Simulation summary

Calculations on BaAg₂VTeS₂Se in P1 with r2SCAN meta-GGA (remark: doubtful: it includes the strain energy of another functional's geometry) yield a formation energy of -0.90 eV/atom.